First-principles data

Compound; Case; Functional; Remark; log10(net TOF / s⁻¹) at 150 °C, without competing reactions; log10(net TOF / s⁻¹) at 250 °C, without competing reactions; log10(net TOF / s⁻¹) at 350 °C, without competing reactions
OH-terminated amorphous SiO2 (4.1 OH nm⁻²); "reaction [C11H19O2]* + RuO4 → [C11H19O2]O2RuO2* at a full inhibitor layer of 2,2,6,6-tetramethyl-3,5-heptanedione (enol) (bound by Hthd + OH* → C11H19O2* + H2O; 1.4 per nm²), less one molecule per cell,, 1.45 nm² cell, gas at 10 Pa"; transition-state theory on rev-vdW-DF2//r2SCAN+rVV10; "not checked against measurements; an unconfirmed saddle; one patch of a glass that a learned potential made; other bonds change too; the product can fall back, so it assumes a further step that takes 1 s; the slab has a lower form; with estimated vibrations"; 0.3; -1.9; -3.5